Simulation summary

a-InGaZnO$_4$ model prepared by cooling at 3 K/ps, In atom (bonded to 5 O and 1 H; to 5 O without the defect; 1.86 Å from the defect) at interstitial H (charge -1; as H on metal; nearest metals Zn at 1.8 Å, In at 1.9 Å, Zn at 2.5 Å, In at 3.4 Å and Zn at 3.5 Å)
functional: HSE06 on r2SCAN geometries
remark: such values missed their lab check, which had only other elements; a learned potential made the glass; usually not the lowest form at this charge; includes a lasting rearrangement of the glass; the sign means little, as η is near 1
¹¹⁵In NMR quadrupolar coupling parameter C_Q: -148 MHz